Simulation summary

Compound	Symmetry	Case	Functional	Result
ordered Sc0.5Al0.5N	Pna21, #33	(100)-plane biaxial strain: -2.25%	DFT (r2SCAN)	lowest zone-centre optic mode frequency (negative when imaginary) 136.7 cm⁻¹; average high-frequency dielectric constant 5.395; orientationally averaged refractive index in the long-wavelength limit 2.323
Ru2PdNiSi4	Pm, #6	-	MACE-MPA-0 (machine-learned potential)	lowest zone-centre optic mode frequency (negative when imaginary) 103.3 cm⁻¹
LaOI	P4/nmm, #129	-	PBE+D3(BJ)	lowest zone-centre optic mode frequency (negative when imaginary) 64.70 cm⁻¹; average high-frequency dielectric constant 5.024; orientationally averaged refractive index in the long-wavelength limit 2.241; birefringence n∥ − n⊥ relative to the optic axis -0.126
Ca3PI3	Pm-3m, #221	-	PET-MAD-S 1.6 (machine-learned potential)	lowest zone-centre optic mode frequency (negative when imaginary) 28.99 cm⁻¹
white tin (Sn)	-	+2% (001) biaxial strain, out-of-plane dimension fixed	PW91	lowest zone-centre optic mode frequency (negative when imaginary) 42.03 cm⁻¹
ordered CdSe0.5Te0.5	Pmn21, #31	-	DFT (PBEsol)	lowest zone-centre optic mode frequency (negative when imaginary) 26.12 cm⁻¹
FePd	C2/m	-	DFT (PBE)	lowest zone-centre optic mode frequency (negative when imaginary) 93.56 cm⁻¹
cubic perovskite BaMoO3	Pm-3m	at 4 GPa	DFT (r2SCAN)	lowest zone-centre optic mode frequency (negative when imaginary) 151.3 cm⁻¹
Hf3VO8	Pmm2	-	MACE-MPA-0 (machine-learned potential)	lowest zone-centre optic mode frequency (negative when imaginary) -200.3 cm⁻¹
Mg3SeTe2	P3m1, #156	-	DFT (PBEsol)	lowest zone-centre optic mode frequency (negative when imaginary) 32.18 cm⁻¹; average high-frequency dielectric constant 5.385; orientationally averaged refractive index in the long-wavelength limit 2.321
ordered Al0.25In0.75P	P-43m, #215	-	DFT (PBE)	lowest zone-centre optic mode frequency (negative when imaginary) 64.56 cm⁻¹
ScTaO4	Cmmm, #65	-	SevenNet-l3i5 (machine-learned potential)	lowest zone-centre optic mode frequency (negative when imaginary) 14.34 cm⁻¹
ordered Ge0.75Si0.25	R3m, #160	-	DFT (PBE)	lowest zone-centre optic mode frequency (negative when imaginary) 68.06 cm⁻¹
Cd6S2Se3Te	P3m1, #156	-	Stillinger-Weber (force field)	lowest zone-centre optic mode frequency (negative when imaginary) 34.01 cm⁻¹
Fe4CoPt5	P4/mmm, #123	-	EAM (force field)	lowest zone-centre optic mode frequency (negative when imaginary) 41.04 cm⁻¹
Cs2MoZnF6	Fm-3m, #225	-	MACE-MPA-0 (machine-learned potential)	lowest zone-centre optic mode frequency (negative when imaginary) -68.41 cm⁻¹
Si	Ia-3	+2% biaxial strain in the (001) plane, other dimensions held	DFT (PBE)	lowest zone-centre optic mode frequency (negative when imaginary) 158.8 cm⁻¹
Pb2NbSnO6	Pmm2, #25	-	MACE-MPA-0 (machine-learned potential)	lowest zone-centre optic mode frequency (negative when imaginary) -78.79 cm⁻¹
ordered GaP0.5As0.5	P3m1, #156	shear strain of +3% between the [11-20] and [1-100] directions	DFT (PBEsol)	lowest zone-centre optic mode frequency (negative when imaginary) 62.64 cm⁻¹
NiS3	Pmmm, #47	-	DFT (PBE)	lowest zone-centre optic mode frequency (negative when imaginary) 140.1 cm⁻¹
Ti3C2Ge MAX phase	-	-	DFT (r2SCAN)	lowest zone-centre optic mode frequency (negative when imaginary) 84.40 cm⁻¹
LiBaAs	P-6m2, #187	(0001)-plane biaxial strain: -1.2%	DFT (PBEsol)	lowest zone-centre optic mode frequency (negative when imaginary) 81.24 cm⁻¹
Mg3Ag2Te4	P-43m, #215	-	PET-OMat-S (machine-learned potential)	lowest zone-centre optic mode frequency (negative when imaginary) 12.97 cm⁻¹
ordered YSc0.5Al0.5N2	R-3m, #166	-	DFT (PBE)	lowest zone-centre optic mode frequency (negative when imaginary) 99.17 cm⁻¹; average high-frequency dielectric constant 9.861